At the HISS level, interstitial oxygen near the interface between amorphous ZrO2 and the underlying amorphous Al2O3 (depth 4.3 Å in amorphous ZrO2 measured from interface 1, bonds to 1 O and 2 Zr in the +2 charge state and to 3 Zr in the -2 state) (remark: one site in one model; its depth differs with its charge; the same calculation in HSE06 missed its lab check) shows a transition level above valence band of amorphous ZrO2 (0/-2) of 2.63 eV.